tetragonal hafnium(IV) oxide, Taᵢ defect
functional: HSE06
remark: a lower state may be missing; spin-orbit coupling matters here, and is left out; less sure for a partly filled d or f shell; the host's gap may be too narrow; this method missed its lab check
(+3/+1) thermodynamic transition level above the valence band edge: 3.98 eV
(+3/+1) thermodynamic transition level below the conduction band edge: 2.33 eV